First-principles data

Within r2SCAN, tetragonal LaMgPd2Al (P4/nmm, no. 129) is found to have a magnetic moment of 0.00 μ_B/atom. Within r2SCAN+rVV10, monoclinic Mg5Al7O16 (P2/m, no. 10) (remark: the magnetic order is undecided) is found to have a magnetic moment of 0.04 μ_B/atom. YMoN2 (Pnma) was studied in PBEsol, where its magnetic moment equals 0.00 μ_B/atom. Within r2SCAN, L21 Ru2TiGa is found to have a magnetic moment of 0.00 μ_B/atom. NaCu5Br12 (P-1) was studied in r2SCAN+rVV10, where its magnetic moment equals 0.00 μ_B/atom. tetragonal PrMg6Si2 (P4/mmm, no. 123) was studied in r2SCAN (remark: 4f moments left out), where its magnetic moment equals 0.00 μ_B/atom. Within r2SCAN+rVV10, rhombohedral Ta3Se4 (R-3, no. 148) is found to have a magnetic moment of 0.00 μ_B/atom. Within HSE06, triclinic Cs24Cr7O24(AsO4) (P1, no. 1) (remark: the magnetic order is undecided) is found to have a magnetic moment of 0.05 μ_B/atom. zircon-type TbVO4 was studied in r2SCAN (remark: 4f moments left out), where its magnetic moment equals 0.00 μ_B/atom. Within r2SCAN, tetragonal Ag2MgSiS4 (I-42m, no. 121) is found to have a magnetic moment of 0.00 μ_B/atom. Within r2SCAN+U, monoclinic Sr16Ni15FeO48 (Cm, no. 8) (remark: the magnetic order is undecided) is found to have a magnetic moment of 0.03 μ_B/atom. rhombohedral Bi3Sb (R3m, no. 160) was studied in r2SCAN+D4, where its magnetic moment equals 0.00 μ_B/atom. monoclinic Sn7WO16 (C2, no. 5) was studied in r2SCANh (remark: the magnetic order is undecided), where its magnetic moment equals 0.00 μ_B/atom. Within r2SCAN+rVV10, triclinic CuSi8As8S7 (P1, no. 1) is found to have a magnetic moment of 0.00 μ_B/atom. Within r2SCAN, orthorhombic Mn6Co5Al (Cmmm, no. 65) is found to have a magnetic moment of 2.12 μ_B/atom. Within r2SCAN, YTiNbO6 (P21/c) is found to have a magnetic moment of 0.00 μ_B/atom. Within r2SCAN+rVV10, cubic Cu4HfTe4 (P-43m, no. 215) is found to have a magnetic moment of 0.00 μ_B/atom. Co4Pt (I4/m) was studied in r2SCAN, where its magnetic moment equals 1.61 μ_B/atom. cubic Gd2Os (Fm-3m, no. 225) was studied in r2SCAN+rVV10, where its magnetic moment equals 0.00 μ_B/atom. Within r2SCAN, tetragonal AcMg2Si2 (P4/mmm, no. 123) is found to have a magnetic moment of 0.00 μ_B/atom. Within PBEsol, orthorhombic ScRhSb (Pnma, no. 62) is found to have a magnetic moment of 0.00 μ_B/atom. Within r2SCAN, YMnSi (P4/nmm) is found to have a magnetic moment of 0.00 μ_B/atom. Within r2SCAN+rVV10, ScSiI (P-3m1) is found to have a magnetic moment of 0.00 μ_B/atom. Within r2SCAN+rVV10, triclinic CsSbSe2 (P-1, no. 2) is found to have a magnetic moment of 0.00 μ_B/atom.